We ran r²SCAN+rVV10 on the etch step *OH + *OH → *O + H2O(g) (H2O forming from OH and a neighbouring OH; once the site has reacted with 2 HBr) on bare rutile TiO2(110) (1.15 nm² cell) (remark: not checked against measurements; a better way to the gas may need less; sensitive to the slab's thickness; the initial surface may have a lower form) and found that its overall energy barrier, desorption included (largest energy rise from any state to any later state) is 2.30 eV.
We ran HSE06 (partly with r²SCAN force constants) + T-matrix and Boltzmann transport on Ca_C in 3C-SiC (space group F-43m) (charge state +3, 1 unpaired electron, off-center Ca, free-carrier scattering neglected, defect concentration 1×10²⁰ cm⁻³) (remark: the same calculation in r2SCAN missed its lab check on dopants that give free carriers; leaves out scattering by the defect's spin or reorientation; from a small supercell, whose images affect the defect strongly) and found that its mean inverse phonon lifetime at 2 THz from the defect mass difference alone is 0.069 ns⁻¹, its mean inverse phonon lifetime at 3 THz from the defect mass difference alone is 0.40 ns⁻¹, its mean inverse phonon lifetime at 4 THz from the defect mass difference alone is 1.5 ns⁻¹, its mean inverse phonon lifetime at 6 THz from the defect mass difference alone is 15 ns⁻¹, its mean inverse phonon lifetime at 8 THz from the defect mass difference alone is 65 ns⁻¹ and its mean inverse phonon lifetime at 12 THz from the defect mass difference alone is 28 ns⁻¹.